First-principles data

B-Ta2O5 (space group C2/c), substitutional La impurity at the Ta site (La_{Ta}) / DD-RSH-CAM / most positive stable charge: 4 e / lowest stable charge state q: -2 e
In3AlAs4 (space group P-43m), substitutional Co impurity at the In site (Co_{In}), ordered alloy / r2SCAN+rVV10 with HSE06 band edges (remark: this method missed its lab check) / most positive stable charge: 0.00 e / lowest stable charge state q: -1 e
wurtzite CdS (space group P6_3mc), W interstitial defect (W_{i}) / r2SCAN+rVV10 with HSE06 band edges (remark: a lower state may be missing; a further charge may be stable) / most positive stable charge: 3 e / lowest stable charge state q: 0.00 e
ZnTe, substitutional C impurity at the Zn site (C_{Zn}) / DD-RSH-CAM (remark: a further charge may be stable) / most positive stable charge: 2 e / lowest stable charge state q: -3 e
trigonal Te (space group P3121), interstitial H / r2SCAN+rVV10 with HSE06 band edges (remark: a charge may not be stable; a further charge may be stable; this method missed its lab check) / most positive stable charge: 1 e / lowest stable charge state q: -1 e
As2Se3 (space group C2/m), substitutional Ge impurity at the As site (Ge_{As}), 4i lattice site, nearest-neighbour shell of 6 Se atoms, mean separation 2.68 Å / DD-RSH-CAM (remark: a further charge may be stable; this method missed its lab check) / most positive stable charge: 1 e / lowest stable charge state q: -1 e
zinc-blende InAs (space group F-43m), Se on As's site / HSE06 hybrid DFT (remark: a further charge may be stable; this method missed its lab check) / most positive stable charge: 1 e / lowest stable charge state q: 0.00 e
ZrO2 (space group Pca2_1), substitutional Ag impurity at the Zr site (Ag_{Zr}) / DD-RSH-CAM / most positive stable charge: 1 e / lowest stable charge state q: -3 e
trigonal YOF, substitutional P impurity at the F site (P_{F}) / r2SCAN with HSE06 band edges (remark: a further charge may be stable) / most positive stable charge: 6 e / lowest stable charge state q: -2 e
alpha-As2Te3, substitutional F impurity at the Te site (F_{Te}), 4i lattice site, nearest-neighbour shell of 3 As atoms, mean separation 2.82 Å / HSE06 hybrid DFT (remark: this method missed its lab check) / most positive stable charge: 1 e / lowest stable charge state q: -1 e
GeSi3 (space group P-4m2), substitutional Re impurity at the Ge site (Re_{Ge}), ordered alloy / DD-RSH-CAM (remark: this method missed its lab check) / most positive stable charge: 0.00 e / lowest stable charge state q: -1 e
C (space group Fd-3m), Gd on C's site / r2SCAN with HSE06 band edges (remark: this method missed its lab check) / most positive stable charge: 2 e / lowest stable charge state q: -1 e
AlN, substitutional Ti impurity at the Al site (Ti_{Al}) / HSE06 hybrid DFT (remark: this method missed its lab check) / most positive stable charge: 1 e / lowest stable charge state q: -1 e
GaAl7N8 (space group Cm), substitutional Hf impurity at the Al site (Hf_{Al}), ordered compound, not a random alloy, Wyckoff site 4b, 4 × N at d_avg = 1.89 Å / DD-RSH-CAM (remark: a lower state may be missing; a further charge may be stable; this method missed its lab check) / most positive stable charge: 1 e
β-Ga2O3, substitutional W impurity at the Ga site (W_{Ga}), 4i lattice site, nearest-neighbour shell of 6 O atoms, mean separation 2.00 Å / r2SCAN with HSE06 band edges / most positive stable charge: 3 e / lowest stable charge state q: 0.00 e
4H-SiC, substitutional Sr impurity at the C site (Sr_{C}), lattice site of multiplicity 2 and Wyckoff letter a, bonded to 4 Si, bond lengths averaging 1.89 Å / DD-RSH-CAM (remark: a charge may not be stable) / most positive stable charge: 5 e
zeta-Nb2O5, Ti interstitial defect (Ti_{i}) / r2SCAN with HSE06 band edges (remark: a lower state may be missing; a further charge may be stable) / most positive stable charge: 4 e / lowest stable charge state q: 1 e
InAl7N8 (space group Cm), substitutional As impurity at the N site (As_{N}), ordered compound, not a random alloy, Wyckoff site 2a, 4 × Al at d_avg = 1.94 Å / DD-RSH-CAM (remark: a further charge may be stable) / most positive stable charge: 6 e / lowest stable charge state q: 0.00 e
cubic AlP, substitutional Mg impurity at the Al site (Mg_{Al}) / HSE06 hybrid DFT (remark: a further charge may be stable; not checked against measurements) / most positive stable charge: 0.00 e / lowest stable charge state q: -1 e
BN (space group F-43m), C on N's site / DD-RSH-CAM (remark: a charge may not be stable; a lower state may be missing; a further charge may be stable; this method missed its lab check) / most positive stable charge: 1 e / lowest stable charge state q: -1 e
alpha-SnO, substitutional As impurity at the Sn site (As_{Sn}) / DD-RSH-CAM (remark: this method missed its lab check) / most positive stable charge: 1 e / lowest stable charge state q: 0.00 e
CuAu-ordered GaAlAs2 (space group P-4m2), substitutional Au impurity at the Ga site (Au_{Ga}), ordered alloy / DD-RSH-CAM / most positive stable charge: 1 e / lowest stable charge state q: -2 e
ScAl7N8 (space group Cm), substitutional Ni impurity at the Sc site (Ni_{Sc}), ordered alloy / HSE06 hybrid DFT (remark: this method missed its lab check) / most positive stable charge: 1 e / lowest stable charge state q: -2 e
α-GeTe (space group R3m), interstitial Ag / r2SCAN+rVV10 with HSE06 band edges (remark: a lower state may be missing; this method missed its lab check) / most positive stable charge: 1 e / lowest stable charge state q: -1 e